Simulation summary

Task: estimate the r²SCAN+rVV10 result for a slab model of the antipolar orthorhombic Pbca Hf₀.₅Zr₀.₅O₂ (100) surface (free-standing, 6 cation layers) (indexed on a 10.0 × 5.2 × 5.1 Å cell, Hf and Zr in alternate planes, with 1 × (3 O replaced by 2 N) on each face per 27 Å² cell) (remark: not checked against measurements; the k-mesh can miss a band edge).
Answer: ionisation energy (face with the higher vacuum level) 6.52 eV, ionisation energy (face with the lower vacuum level) 5.17 eV, electron affinity (face with the higher vacuum level) 4.05 eV, electron affinity (face with the lower vacuum level) 2.70 eV and calculated band gap (counting any surface states) 2.46 eV